Sm3Hf(HO2)(SeO4)4(OH)4·3H2O (P1) by r2SCAN+rVV10 → formation energy -1.60 eV per atom
La1 Mo1 O24 Y12 Zr2 (R-3) by r2SCAN meta-GGA → largest atomic moment 1.39 μB, magnetisation 0.06 T, lead of parallel spins over the best other order 7 meV per magnetic atom